Within rev-vdW-DF2//r²SCAN+rVV10, pyrrole adsorbed on amorphous Al2O3 with 7.2 OH per nm² (coverage 0.90 × 10¹⁴ cm⁻², molecular state) (remark: not checked against measurements; one small patch, and a learned potential made the glass; the surface is metastable, as it has a lower form; a bond of the surface opens) is found to have a ΔE_ads (negative means binding) of -0.89 eV.

SiF4 adsorbed on hydroxylated monoclinic HfO2(-111), with 2.3 terminal OH and 2.3 bridging OH per nm² (coverage 0.76 per nm², intact) was studied in r²SCAN+rVV10 (remark: not checked against measurements), where its ΔE_ads (negative means binding) equals -2.29 eV.

Within RPA@PBEsol//r²SCAN+rVV10, BCl3 on a Si(100)-(2×1) slab whose dimer atoms each carry one H (coverage 0.85 × 10¹⁴ cm⁻², molecular state) (remark: not checked against measurements) is found to have a ΔE_ads (negative means binding) of -0.21 eV.

Within RPBE//rev-vdW-DF2, N2H4 adsorbed on Mo(111) (remark: the same calculation in rev-vdW-DF2 missed its lab check) is found to have a binding energy to the surface (negative if bound) of -0.70 eV and a ΔE_form (ref. NH3(g) and H2(g)) of 1.31 eV.

Within rev-vdW-DF2, adsorbed MoOCl4 on bare Ir(111) (coverage 0.98 × 10¹⁴ cm⁻², molecular state) (remark: the same calculation in r2SCAN+rVV10 missed its lab check; partly dissociated, with a bond stretched by over 18%; at best metastable, as a reacted form is lower in r2SCAN+rVV10) is found to have a ΔE_ads (negative means binding) of -2.90 eV.

Mo(C6H6)2 adsorbed on Si-terminated hexagonal MoSi2(10-11) was studied in rev-vdW-DF2 (remark: this method missed its lab check), where its binding energy to the surface (negative if bound) equals -1.23 eV and its ΔE_f (vs. Mo(s), CH4(g), H2(g)) equals 12.99 eV.

Within RPBE//rev-vdW-DF2, the CH3CN/Cu(111) adsorption system (remark: the same calculation in rev-vdW-DF2 missed its lab check) is found to have a binding energy to the surface (negative if bound) of 0.08 eV and a formation energy w.r.t. CH4(g) + NH3(g) + H2(g) of 3.57 eV.

Within RPBE//rev-vdW-DF2, adsorbed AlClI2 on Al-terminated Al3Ti(110) (remark: the same calculation in rev-vdW-DF2 missed its lab check; some starts fell apart, so it may be short-lived) is found to have a binding energy to the surface (negative if bound) of -1.32 eV and a reaction energy to form it from solid aluminum and gaseous HCl, HI and H2 of -4.06 eV.